PBEsol on HSE06 bands+SOC run on Cd2 S1 Se1 (P-6m2) finished: μn (directional avg., T = 300 K) = 665.9 cm²/Vs, μe,ab (300 K) = 686.5 cm²/Vs, mobility of electrons parallel to the c axis at T = 300 K = 624.5 cm²/Vs, isotropically averaged hole mobility (T = 300 K) = 24.57 cm²/Vs, hole mobility in the ab plane at 300 K = 34.33 cm²/Vs, hole mobility along the c axis at 300 K = 5.053 cm²/Vs
PBEsol on HSE06 bands+SOC run on Al1 Ba1 Ge1 H1 (P3m1) finished: μn (directional avg., T = 300 K) = 132.1 cm²/Vs, μe,ab (300 K) = 174.5 cm²/Vs, mobility of electrons parallel to the c axis at T = 300 K = 47.22 cm²/Vs, isotropically averaged hole mobility (T = 300 K) = 165.0 cm²/Vs, hole mobility in the ab plane at 300 K = 205.6 cm²/Vs, hole mobility along the c axis at 300 K = 83.89 cm²/Vs
PBEsol on HSE06 bands+SOC run on B1 Ga1 P2 (R3m) finished: μn (directional avg., T = 300 K) = 478.0 cm²/Vs, μe,ab (300 K) = 440.0 cm²/Vs, mobility of electrons parallel to the c axis at T = 300 K = 553.9 cm²/Vs, μn (∥ strain plane, avg., 300 K) = 440.0 cm²/Vs, electron mobility perpendicular to the strained plane at 300 K = 553.9 cm²/Vs, isotropically averaged hole mobility (T = 300 K) = 550.2 cm²/Vs
PBEsol on HSE06 bands+SOC run on Mg1 S1 Se1 Zn1 (Pmm2) finished: μn (directional avg., T = 300 K) = 345.4 cm²/Vs, μn (∥ strain plane, avg., 300 K) = 357.4 cm²/Vs, electron mobility perpendicular to the strained plane at 300 K = 321.4 cm²/Vs, isotropically averaged hole mobility (T = 300 K) = 34.35 cm²/Vs, μh (strain-plane average, 300 K) = 43.35 cm²/Vs, component of the hole mobility tensor normal to the strained plane at 300 K = 16.36 cm²/Vs
PBEsol on HSE06 bands+SOC run on rock-salt CaS (Fm-3m) finished: μn (directional avg., T = 300 K) = 79.70 cm²/Vs, μn (∥ strain plane, avg., 300 K) = 79.70 cm²/Vs, electron mobility perpendicular to the strained plane at 300 K = 79.70 cm²/Vs
PBEsol on HSE06 bands+SOC run on cubic BAs (F-43m) finished: μn (directional avg., T = 300 K) = 1352 cm²/Vs, μn (∥ strain plane, avg., 300 K) = 1352 cm²/Vs, electron mobility perpendicular to the strained plane at 300 K = 1352 cm²/Vs, isotropically averaged hole mobility (T = 300 K) = 2155 cm²/Vs, μh (strain-plane average, 300 K) = 2155 cm²/Vs, component of the hole mobility tensor normal to the strained plane at 300 K = 2155 cm²/Vs
PBEsol on HSE06 bands+SOC run on wurtzite GaN (P63mc) finished: μn (directional avg., T = 300 K) = 1613 cm²/Vs, μe,ab (300 K) = 1673 cm²/Vs, mobility of electrons parallel to the c axis at T = 300 K = 1494 cm²/Vs, μn (∥ strain plane, avg., 300 K) = 1673 cm²/Vs, electron mobility perpendicular to the strained plane at 300 K = 1494 cm²/Vs, isotropically averaged hole mobility (T = 300 K) = 59.94 cm²/Vs [experiment: electron mobility 1000 cm²/(V s) (wurtzite), electron mobility 900 cm²/(V s) (2H, 300 K, donor density 1e16 cm-3), electron mobility 1250 cm²/(V s) (wurtzite), hole mobility 10 cm²/(V s) (hexagonal, 300 K)]
PBEsol on HSE06 bands+SOC run on Al2 Ga1 N4 Sc1 (P-42m) finished: μn (directional avg., T = 300 K) = 445.8 cm²/Vs, μe,ab (300 K) = 412.6 cm²/Vs, mobility of electrons parallel to the c axis at T = 300 K = 512.4 cm²/Vs, μn (∥ strain plane, avg., 300 K) = 412.6 cm²/Vs, electron mobility perpendicular to the strained plane at 300 K = 512.4 cm²/Vs